Calculated properties

r²SCAN run on O vacancy with added N near the GeO2/Ge(001) interface, within non-crystalline GeO2, 0.4 Å from interface no. 1 (remark: one site in one model; shallow levels aren't counted) finished: q for all EF within the Ge band gap = -1 e